- triclinic HfTi2VSi8 (P1), neutral vanadium on the Si site (next to 2 Hf, 2 Si and 4 Ti), 36 atoms per supercell, pure elements as reference: MS-PBEl (remark: doubtful: it includes the strain energy of another functional's geometry) defect formation energy 0.79 eV
- orthorhombic Cs2PdTeSe (Pmc2_1): HISS mean electron mass 0.68 electron masses
- Pt3Pd2Cu (P-3m1): MACE-MPA-0 (machine-learned potential) energy of formation -0.09 eV per atom
- monoclinic HfSnPtS6 (Cm): r2SCAN+D3(BJ) mean electron mass 1.11 electron masses
- triclinic ordered GaTe0.125Se0.625S0.25 (P1), neutral Te on the Ga site (Te_Ga) (site 6 of 8), 32 atoms per supercell, pure elements as reference: r2SCAN+D4 (remark: doubtful: it includes the strain energy of another functional's geometry) defect formation energy 2.94 eV
- PtPd (P-6m2), (11-20) surface, 4.1 Å film: HSE06 (remark: doubtful: it includes the strain energy of another functional's geometry) surface energy 1.83 J/m²
- trigonal CaLaPd2As2(11-20) slab (P-3m1), 4.3 Å thick film: r2SCAN surface energy 1.18 J/m²
- tetragonal Pt2CuGa (I4/mmm), neutral Ga vacancy (V_Ga), 32 atoms per supercell, pure elements as reference: HSE06 (remark: doubtful: it includes the strain energy of another functional's geometry) defect formation energy 3.07 eV